Simulation summary

According to PET-OMat-S (machine-learned potential), TiNb₂Zn₆ (P6/mmm) has an E_f of -0.09 eV/atom.
At the DFT (PBEsol) level, NbW3Ni4Ge4 (Pm) shows an E_f of -0.22 eV/atom.
According to BEEF-vdW, Ag₆Cu (R-3m) (remark: doubtful: it includes the strain energy of another functional's geometry) has an E_f of 0.06 eV/atom.
According to HSE06 hybrid DFT, Sc₃PtGa₂Al₃ (P-62m) (remark: doubtful: it includes the strain energy of another functional's geometry) has an E_f of -0.97 eV/atom.
According to MS-B86bl, SrLaPt₂P₂ (P-3m1) (remark: doubtful: it includes the strain energy of another functional's geometry) has an E_f of -1.24 eV/atom.
According to HSE06 hybrid DFT, RuPdGa₂ (P4/mmm) (remark: doubtful: it includes the strain energy of another functional's geometry) has an E_f of -0.69 eV/atom.
At the r2SCAN meta-GGA level, ZrNbRuC (P-6m2) shows an E_f of -0.49 eV/atom.
According to DFT (PBEsol), Ti₄Ni₃Ag₅Al₄ (P-43m) has an E_f of -0.27 eV/atom.